Computed values

Formula & Symmetry & Functional & Result \\
\hline
CaAl2O4 & P6322 & r2SCAN & calculated VBM–CBM gap 3.80 eV \\
Cs4Au2PBi & Amm2 & r2SCAN & electron effective mass m* 0.50 m_0 \\